Calculated properties

At the r2SCAN with a full core hole level, an O atom (neighbours Ga at 1.81 Å (which has 4 O), Ga at 1.82 Å (5 O), Ga at 2.09 Å (6 O)) in Ga₂O₃ in the amorphous phase (defect-free quenched configuration #8, spectral broadening 1 eV, measured ZnO peak used as the energy calibration standard) (remark: such values missed their lab check; a learned potential made the glass) shows a rising-edge energy at 0.25 Mb in the O K-edge absorption spectrum of 532.51 eV, a centroid energy of the O K-edge absorption spectrum between 528 and 548 eV of 539.10 eV, a position of the 1st of 3 absorption peaks at the O K edge of 534.7 eV, an O K-edge absorption peak energy (2nd of 3 peaks) of 539.9 eV and an O K-edge XANES peak position (peak 3 of 3) of 543.4 eV.
At the r2SCAN with half a core hole level, an O atom (neighbours Ga at 1.88 Å (which has 4 O), Zn at 1.99 Å (4 O), Zn at 2.08 Å (5 O), Zn at 2.20 Å (4 O); 2.79 Å from the defect) at an O vacancy (charge 0; the missing O was bonded to 2 In and 2 Zn; nearest metals Zn at 1.4 Å, In at 1.8 Å, Zn at 2.3 Å, In at 3.1 Å and Zn at 3.2 Å) in amorphous In-Ga-Zn oxide (In:Ga:Zn = 1:3:2) (1 eV broadening, energy scale calibrated to ZnO's measured peak) (remark: such values missed their lab check; a learned potential made the glass) shows a rising-edge energy at 0.25 Mb in the O K-edge absorption spectrum of 532.05 eV, a centroid energy of the O K-edge absorption spectrum between 528 and 548 eV of 539.00 eV, a position of the 1st of 4 absorption peaks at the O K edge of 534.6 eV, an O K-edge absorption peak energy (2nd of 4 peaks) of 537.6 eV, an O K-edge XANES peak position (peak 3 of 4) of 541.6 eV and a photon energy of the 4th of 4 absorption maxima at the oxygen K edge of 547.1 eV.
At the r2SCAN with half a core hole level, an O atom (neighbours Ga at 1.92 Å (which has 4 O), Ga at 1.99 Å (4 O), In at 2.10 Å (5 O), Zn at 2.32 Å (4 O); 3.8 Å from the defect) at an O vacancy (charge +2; the missing O was bonded to 2 Ga and 1 Zn; nearest metals Zn at 1.9 Å, Ga at 2.2 Å, Zn at 2.5 Å, Zn at 2.6 Å and Ga at 2.9 Å) in amorphous In-Ga-Zn oxide (In:Ga:Zn = 1:1:2) (1 eV broadening, energy scale calibrated to ZnO's measured peak) (remark: such values missed their lab check; a learned potential made the glass; includes a lasting rearrangement of the glass) shows a rising-edge energy at 0.25 Mb in the O K-edge absorption spectrum of 532.14 eV, a centroid energy of the O K-edge absorption spectrum between 528 and 548 eV of 538.58 eV, a position of the 1st of 2 absorption peaks at the O K edge of 536.0 eV and an O K-edge absorption peak energy (2nd of 2 peaks) of 537.8 eV.
According to r2SCAN with half a core hole, an O atom (neighbours Zn at 1.91 Å (which has 4 O), Zn at 2.01 Å (4 O), In at 2.30 Å (6 O)) in amorphous In-Zn oxide (In:Zn = 2:1) (defect-free, quenched sample 5, 1 eV broadening, energy scale calibrated to ZnO's measured peak) (remark: such values missed their lab check; a learned potential made the glass) has a rising-edge energy at 0.25 Mb in the O K-edge absorption spectrum of 530.99 eV, a centroid energy of the O K-edge absorption spectrum between 528 and 548 eV of 537.98 eV, a position of the 1st of 3 absorption peaks at the O K edge of 533.9 eV, an O K-edge absorption peak energy (2nd of 3 peaks) of 536.3 eV and an O K-edge XANES peak position (peak 3 of 3) of 543.4 eV.
At the r2SCAN with a full core hole level, an O atom (neighbours Zn at 1.93 Å (which has 4 O), Zn at 1.94 Å (4 O), Zn at 1.96 Å (4 O), Zn at 2.05 Å (5 O); 2.56 Å from the defect) at an O vacancy (charge 0; the missing O was bonded to 1 Ga and 3 Zn; nearest metals Ga at 1.4 Å, Zn at 1.6 Å, Zn at 2.2 Å, Zn at 2.3 Å and Zn at 3.2 Å) in amorphous gallium zinc oxide with an atomic Ga:Zn ratio of 1:2 (broadened by 1 eV, energy scale aligned to the experimental peak of ZnO) (remark: such values missed their lab check; a learned potential made the glass) shows a rising-edge energy at 0.25 Mb in the O K-edge absorption spectrum of 532.14 eV, a centroid energy of the O K-edge absorption spectrum between 528 and 548 eV of 538.84 eV, a position of the 1st of 2 absorption peaks at the O K edge of 535.5 eV and an O K-edge absorption peak energy (2nd of 2 peaks) of 544.6 eV.
At the r2SCAN with half a core hole level, an O atom (neighbours Ga at 1.83 Å (which has 4 O), Ga at 1.94 Å (5 O), Ga at 2.00 Å (5 O)) in amorphous gallium zinc oxide with an atomic Ga:Zn ratio of 1:1 (defect-free quenched configuration #1, spectral broadening 1 eV, measured ZnO peak used as the energy calibration standard) (remark: such values missed their lab check; a learned potential made the glass) shows a rising-edge energy at 0.25 Mb in the O K-edge absorption spectrum of 532.70 eV, a centroid energy of the O K-edge absorption spectrum between 528 and 548 eV of 539.44 eV, a position of the 1st of 4 absorption peaks at the O K edge of 534.6 eV, an O K-edge absorption peak energy (2nd of 4 peaks) of 537.5 eV, an O K-edge XANES peak position (peak 3 of 4) of 541.3 eV and a photon energy of the 4th of 4 absorption maxima at the oxygen K edge of 546.7 eV.
According to r2SCAN with a full core hole, an O atom (neighbours Ga at 1.81 Å (which has 4 O), Zn at 2.00 Å (4 O), In at 2.11 Å (5 O)) in a-In–Ga–Zn–O with cation ratio In:Ga:Zn = 2:1:2 (defect-free quenched configuration #6, spectral broadening 1 eV, measured ZnO peak used as the energy calibration standard) (remark: such values missed their lab check; a learned potential made the glass) has a rising-edge energy at 0.25 Mb in the O K-edge absorption spectrum of 532.20 eV, a centroid energy of the O K-edge absorption spectrum between 528 and 548 eV of 538.32 eV, a position of the 1st of 3 absorption peaks at the O K edge of 534.7 eV, an O K-edge absorption peak energy (2nd of 3 peaks) of 536.4 eV and an O K-edge XANES peak position (peak 3 of 3) of 544.9 eV.
According to LAK with a full core hole on r2SCAN geometries, an O atom (neighbours Zn at 1.95 Å (which has 4 O), Zn at 1.98 Å (4 O), In at 2.13 Å (5 O), In at 2.28 Å (5 O); 2.48 Å from the defect) at an O vacancy (charge 0; the missing O was bonded to 2 In and 2 Zn; nearest metals Zn at 1.7 Å, In at 1.9 Å, In at 2.3 Å, Zn at 2.3 Å and Zn at 2.9 Å) in amorphous indium zinc oxide with an atomic In:Zn ratio of 1:5 (broadened by 1 eV, energy scale aligned to the experimental peak of ZnO) (remark: such values missed their lab check; a learned potential made the glass; it may ionize in a larger cell) has a rising-edge energy at 0.25 Mb in the O K-edge absorption spectrum of 531.64 eV, a centroid energy of the O K-edge absorption spectrum between 528 and 548 eV of 538.47 eV, a position of the 1st of 2 absorption peaks at the O K edge of 533.6 eV and an O K-edge absorption peak energy (2nd of 2 peaks) of 542.3 eV.
At the r2SCAN with a full core hole level, the mean spectrum of 8 random O atoms in amorphous indium zinc oxide with an atomic In:Zn ratio of 1:2 (defect-free quenched configuration #1, spectral broadening 1 eV, measured ZnO peak used as the energy calibration standard) (remark: such values missed their lab check; a learned potential made the glass) shows a rising-edge energy at 0.25 Mb in the O K-edge absorption spectrum of 531.60 eV, a centroid energy of the O K-edge absorption spectrum between 528 and 548 eV of 538.38 eV, a position of the 1st of 2 absorption peaks at the O K edge of 534.2 eV and an O K-edge absorption peak energy (2nd of 2 peaks) of 537.0 eV.
According to r2SCAN with a full core hole, an O atom (neighbours Ga at 1.86 Å (which has 4 O), Ga at 1.86 Å (4 O), Ga at 1.97 Å (4 O); 2.4 Å from the defect) at an O vacancy (charge 0; the missing O was bonded to 3 Ga; nearest metals Ga at 1.4 Å, Ga at 1.6 Å, Ga at 2.0 Å, Ga at 2.8 Å and Zn at 3.1 Å) in amorphous gallium zinc oxide with an atomic Ga:Zn ratio of 5:1 (broadened by 1 eV, energy scale aligned to the experimental peak of ZnO) (remark: such values missed their lab check; a learned potential made the glass) has a rising-edge energy at 0.25 Mb in the O K-edge absorption spectrum of 532.58 eV, a centroid energy of the O K-edge absorption spectrum between 528 and 548 eV of 538.70 eV, a position of the 1st of 2 absorption peaks at the O K edge of 534.3 eV and an O K-edge absorption peak energy (2nd of 2 peaks) of 536.9 eV.
At the r2SCAN with a full core hole level, an O atom (neighbours Zn at 1.97 Å (which has 4 O), Zn at 1.99 Å (4 O), In at 2.14 Å (6 O), In at 2.21 Å (5 O)) in a-In–Ga–Zn–O with cation ratio In:Ga:Zn = 3:1:2 (defect-free quenched configuration #5, spectral broadening 1 eV, measured ZnO peak used as the energy calibration standard) (remark: such values missed their lab check; a learned potential made the glass) shows a rising-edge energy at 0.25 Mb in the O K-edge absorption spectrum of 532.18 eV, a centroid energy of the O K-edge absorption spectrum between 528 and 548 eV of 538.22 eV, a position of the 1st of 2 absorption peaks at the O K edge of 534.0 eV and an O K-edge absorption peak energy (2nd of 2 peaks) of 537.0 eV.
According to r2SCAN with half a core hole, an O atom (of a hydroxyl; neighbours Zn at 2.01 Å (which has 5 O), Zn at 2.01 Å (4 O), Zn at 2.02 Å (4 O); H at 0.971 Å; 0.97 Å from the defect) at interstitial H (charge +1; as a hydroxyl; nearest metals Zn at 2.2 Å, Zn at 2.4 Å, Zn at 2.4 Å, Zn at 2.5 Å and Zn at 3.2 Å) in a-In–Ga–Zn–O with cation ratio In:Ga:Zn = 2:1:3 (broadened by 1 eV, energy scale aligned to the experimental peak of ZnO) (remark: such values missed their lab check; a learned potential made the glass; includes a lasting rearrangement of the glass) has a rising-edge energy at 0.25 Mb in the O K-edge absorption spectrum of 533.87 eV, a centroid energy of the O K-edge absorption spectrum between 528 and 548 eV of 540.50 eV, a position of the 1st of 2 absorption peaks at the O K edge of 535.8 eV and an O K-edge absorption peak energy (2nd of 2 peaks) of 539.2 eV.